formula & symmetry & method & shear modulus [GPa] & Young's modulus [GPa] \\
\hline
YNbO4 & P2/c & r2SCAN meta-GGA & 70 & 183 \\
Ni$_5$Si & Cmmm & r2SCAN meta-GGA & 98 & 258 \\
Be$_3$Fe & Pm-3m & r2SCAN meta-GGA & 114 & 275 \\
NaFeAlH6 & P312 & r2SCAN meta-GGA & 28 & 72 \\